First-principles data

HSE run on K3BF6 (space group Fm-3m) finished: computed Eg^dir = 8.61 eV, volumetric mass density = 2.86 g/cm³, energy above the convex hull of competing phases = 342 meV per atom
r2SCANh run on ZrMgCu₂O₄ (space group P3̄m1, #164) finished: computed Eg^dir = 0.54 eV, volumetric mass density = 4.89 g/cm³, energy above the convex hull of competing phases = 437 meV per atom
HSE run on KLi(ClO4)2 (space group P-3) finished: computed Eg^dir = 8.23 eV, volumetric mass density = 2.34 g/cm³, energy above the convex hull of competing phases = 90 meV per atom
HSE run on Ag₃SCl (space group R3, #146) finished: computed Eg^dir = 1.95 eV